Calculated properties

Ru(PF$_3$)$_3$* ⟶ Ru(PF$_3$)$_2$* + PF$_3$* dissociation on the mixed Ru/Si-terminated (110) facet of RuSi (CsCl type) by r²SCAN+rVV10//rev-vdW-DF2 (remark: this method puts whole depositions too far uphill) → energy change of the surface reaction, each species adsorbed on its own 0.14 eV
elementary step O$_3$* → O$_2$* + O* on O-covered Ru(0001) with 9.8 preadsorbed O atoms per nm², 1.02 nm² surface supercell by optB88-vdW//rev-vdW-DF2 (remark: not checked against measurements; an adsorbed state may be short-lived; it may split as it lands) → energy change of the surface reaction, each species adsorbed on its own -2.14 eV
MoCl$_5$* → MoCl$_4$* + Cl* on Mo(110) precovered with 23.2 B/nm², 1.12 nm² surface supercell by RPBE//rev-vdW-DF2 (remark: this method puts whole depositions too far uphill; an adsorbed state may be short-lived) → energy change of the surface reaction, each species adsorbed on its own -2.49 eV
reaction TaBr* + H* → Ta* + HBr* on N-terminated ε-TaN(10-11) by rev-vdW-DF2 (remark: this method puts whole depositions too far uphill) → energy change of the surface reaction, each species adsorbed on its own 3.13 eV